{"compound": "tetragonal MnSe", "space_group": "No. 129", "system": "using the FeSe cell parameters", "method": "rev-vdW-DF2", "free-carrier plasma energy in the c direction [eV]": 0.992, "direction-averaged ρλ [10⁻¹⁶ Ω m²]": 23.33, "in-plane ρλ product [10⁻¹⁶ Ω m²]": 16.41, "out-of-plane (c-axis) ρλ product [10⁻¹⁶ Ω m²]": 147.9}
{"compound": "L10 NiFe", "space_group": "No. 123", "method": "DFT (PBE)", "free-carrier plasma energy in the c direction [eV]": 6.194, "direction-averaged ρλ [10⁻¹⁶ Ω m²]": 7.205, "in-plane ρλ product [10⁻¹⁶ Ω m²]": 6.857, "out-of-plane (c-axis) ρλ product [10⁻¹⁶ Ω m²]": 8.017}
{"compound": "tetragonal CoPtNi2", "space_group": "No. 99", "method": "DFT (PBE)", "free-carrier plasma energy in the c direction [eV]": 5.170, "direction-averaged ρλ [10⁻¹⁶ Ω m²]": 5.926, "in-plane ρλ product [10⁻¹⁶ Ω m²]": 5.021, "out-of-plane (c-axis) ρλ product [10⁻¹⁶ Ω m²]": 9.270}
{"compound": "trigonal FePtNi2", "space_group": "No. 156", "method": "DFT (PBE)", "free-carrier plasma energy in the c direction [eV]": 4.056, "direction-averaged ρλ [10⁻¹⁶ Ω m²]": 7.396, "in-plane ρλ product [10⁻¹⁶ Ω m²]": 5.750, "out-of-plane (c-axis) ρλ product [10⁻¹⁶ Ω m²]": 17.31}
{"compound": "Co2CuAl", "space_group": "P3m1", "method": "DFT (PBE)", "free-carrier plasma energy in the c direction [eV]": 5.089, "direction-averaged ρλ [10⁻¹⁶ Ω m²]": 9.461, "in-plane ρλ product [10⁻¹⁶ Ω m²]": 8.964, "out-of-plane (c-axis) ρλ product [10⁻¹⁶ Ω m²]": 10.64}
{"compound": "trigonal VSe2", "space_group": "No. 164", "method": "PBE+D3(BJ)", "remark": "doubtful", "free-carrier plasma energy in the c direction [eV]": 2.327, "out-of-plane (c-axis) ρλ product [10⁻¹⁶ Ω m²]": 31.31}
{"compound": "rhombohedral RuCo", "space_group": "No. 166", "method": "DFT (PBEsol)", "remark": "not the ground state", "free-carrier plasma energy in the c direction [eV]": 7.699, "direction-averaged ρλ [10⁻¹⁶ Ω m²]": 3.937, "in-plane ρλ product [10⁻¹⁶ Ω m²]": 3.800, "out-of-plane (c-axis) ρλ product [10⁻¹⁶ Ω m²]": 4.242}
{"compound": "tetragonal CoCu3", "space_group": "No. 139", "method": "DFT (PBEsol)", "free-carrier plasma energy in the c direction [eV]": 5.823, "direction-averaged ρλ [10⁻¹⁶ Ω m²]": 8.212, "in-plane ρλ product [10⁻¹⁶ Ω m²]": 8.616, "out-of-plane (c-axis) ρλ product [10⁻¹⁶ Ω m²]": 7.506}
{"compound": "trigonal MoRhCo2", "space_group": "No. 156", "method": "DFT (PBEsol)", "free-carrier plasma energy in the c direction [eV]": 4.726, "direction-averaged ρλ [10⁻¹⁶ Ω m²]": 6.179, "in-plane ρλ product [10⁻¹⁶ Ω m²]": 5.435, "out-of-plane (c-axis) ρλ product [10⁻¹⁶ Ω m²]": 8.506}
{"compound": "hexagonal InCo2Sb", "space_group": "No. 187", "method": "DFT (PBE)", "free-carrier plasma energy in the c direction [eV]": 3.894, "direction-averaged ρλ [10⁻¹⁶ Ω m²]": 9.744, "in-plane ρλ product [10⁻¹⁶ Ω m²]": 8.451, "out-of-plane (c-axis) ρλ product [10⁻¹⁶ Ω m²]": 14.04}
{"compound": "WRhCo2", "space_group": "P4/mmm", "method": "DFT (PBE)", "free-carrier plasma energy in the c direction [eV]": 4.168, "direction-averaged ρλ [10⁻¹⁶ Ω m²]": 13.92, "in-plane ρλ product [10⁻¹⁶ Ω m²]": 15.14, "out-of-plane (c-axis) ρλ product [10⁻¹⁶ Ω m²]": 11.98}
{"compound": "hexagonal CoRu2Ni", "space_group": "No. 187", "method": "DFT (PBE)", "free-carrier plasma energy in the c direction [eV]": 4.258, "direction-averaged ρλ [10⁻¹⁶ Ω m²]": 6.289, "in-plane ρλ product [10⁻¹⁶ Ω m²]": 5.228, "out-of-plane (c-axis) ρλ product [10⁻¹⁶ Ω m²]": 10.59}
{"compound": "CuNi", "space_group": "P4/nmm", "method": "DFT (PBE)", "free-carrier plasma energy in the c direction [eV]": 5.201, "direction-averaged ρλ [10⁻¹⁶ Ω m²]": 7.345, "in-plane ρλ product [10⁻¹⁶ Ω m²]": 6.731, "out-of-plane (c-axis) ρλ product [10⁻¹⁶ Ω m²]": 8.985}
{"compound": "tetragonal MnAu2", "space_group": "No. 139", "system": "pressure: 5 GPa", "method": "DFT (PBE)", "free-carrier plasma energy in the c direction [eV]": 6.244, "direction-averaged ρλ [10⁻¹⁶ Ω m²]": 11.69, "in-plane ρλ product [10⁻¹⁶ Ω m²]": 11.04, "out-of-plane (c-axis) ρλ product [10⁻¹⁶ Ω m²]": 13.24}
{"compound": "L10 FePt", "method": "DFT (PBEsol)", "free-carrier plasma energy in the c direction [eV]": 6.130, "direction-averaged ρλ [10⁻¹⁶ Ω m²]": 7.645, "in-plane ρλ product [10⁻¹⁶ Ω m²]": 6.830, "out-of-plane (c-axis) ρλ product [10⁻¹⁶ Ω m²]": 10.04}
{"compound": "hexagonal Co2AlNi", "space_group": "No. 187", "method": "DFT (PBE)", "free-carrier plasma energy in the c direction [eV]": 4.524, "direction-averaged ρλ [10⁻¹⁶ Ω m²]": 9.910, "in-plane ρλ product [10⁻¹⁶ Ω m²]": 8.517, "out-of-plane (c-axis) ρλ product [10⁻¹⁶ Ω m²]": 14.73}